{"formula": "wide sample 1 of the contact of amorphous Ti0.50Si0.50 on silicon with Si replaced by B at plane 4, site 1 (4 Si neighbours)", "xc": "HSE06 (unrelaxed)", "ΔE_seg (bulk reference) [eV]": -0.97, "change in electron Schottky barrier height [eV]": 0.344}